Compound, Space group, System, Functional, Remark, Substitutional energy [eV]
Al3PdZr2, "R-3m, #166", "niobium at the zirconium position (Nb_Zr), 1 in 8", r²SCAN+SOC, -, 0.50
β-Mn-type Al2CMo3, -, "chromium at the molybdenum position (Cr_Mo), 1 in 12", OFR2, doubtful: it includes the strain energy of another functional's geometry, 0.09
CInTiV, "P-3m1, #164", "tin at the indium position (Sn_In), 1 in 8", MACE-MPA-0 (machine-learned potential), -, -0.02
ordered Hg0.875Zn0.125Te, "Pm, #6", "phosphorus at the tellurium position (P_Te) (site 4 of 8), 1 in 16", HSE, doubtful: it includes the strain energy of another functional's geometry, 1.39
AgCaPt4, "F-43m, #216", "indium at the silver position (In_Ag), 1 in 8", r²SCAN, -, -0.84
MgC2 (magnesium dicarbide), "P42/mnm, #136", "lead at the magnesium position (Pb_Mg), 1 in 16", HSE, -, 4.11
Sc10In3Te3, P-62m, "Sn substituting for In, 1 in 6", DFT-LDA, doubtful: it includes the strain energy of another functional's geometry, -0.68
CGa2NTi4, "P-3m1, #164", "lead at the titanium position (Pb_Ti) (next to 3 C), 1 in 16", GGA-PBEsol, -, 5.33
AlHfRh4Zn2, "P4/mmm, #123", "indium at the aluminum position (In_Al), 1 in 4", PET-OMat-S (machine-learned potential), -, 1.40
ordered SnGe0.5Si1.5N4, "Cm, #8", "oxygen at the nitrogen position (O_N) (site 1 of 6), 1 in 16", TM, doubtful: it includes the strain energy of another functional's geometry, -1.54
Cu2Sc2Zn3, "C2/m, #12", "aluminum at the zinc position (Al_Zn) (12-fold site), 1 in 12", r²SCAN+rVV10, doubtful: it includes the strain energy of another functional's geometry, -0.22
Al2C2CrNb3, "P3m1, #156", "indium at the aluminum position (In_Al) (15-fold site), 1 in 8", HSE, -, 0.67
CGe6, "C2/m, #12", "phosphorus at the germanium position (P_Ge) (site 5 of 6), 1 in 24", GGA-PBEsol, -, 0.00
Ga2In2NSb3, "C2, #5", "carbon at the nitrogen position (C_N), 1 in 4", DFT-LDA, doubtful: it includes the strain energy of another functional's geometry, 2.31
BrHPbSe, "C2/m, #12", "sulfur at the bromine position (S_Br), 1 in 6", SevenNet-l3i5 (machine-learned potential), doubtful: it includes the strain energy of another functional's geometry, 0.96
Bi2SnY4, "I-42d, #122", "lead at the tin position (Pb_Sn), 1 in 4", r²SCAN, -, 0.32
LuRh2 Laves phase, -, "platinum at the rhodium position (Pt_Rh), 1 in 16", PET-OMat-S (machine-learned potential), -, -0.57
MnSb2Yb, "P4/nmm, #129", "molybdenum at the manganese position (Mo_Mn), 1 in 8", r²SCAN, doubtful, 1.23
As2Ga3Sb, "P31m, #157", "germanium at the arsenic position (Ge_As) (site 2 of 2), 1 in 12", GGA-PBEsol, doubtful, 0.79
S6Se4Sn3Ti2, "P-1, #2", "nitrogen at the sulfur position (N_S) (next to 1 Ti), 1 in 12", r²SCAN+D3(BJ), -, 2.04
O6PbRa2Te, "Fm-3m, #225", "bismuth at the lead position (Bi_Pb), 1 in 4", GGA-PBEsol, doubtful, 0.52
Al3As4B3Sb2, "P3m1, #156", "tellurium at the arsenic position (Te_As) (site 2 of 4), 1 in 12", DFT-LDA, doubtful: it includes the strain energy of another functional's geometry, 0.84
monoclinic Ba2BiO6Ta, -, "lithium at the bismuth position (Li_Bi), 1 in 4", r²SCAN, -, -0.36
Au2GaSn2, "Cmc21, #36", "cadmium at the gallium position (Cd_Ga), 1 in 6", HSE, -, 0.40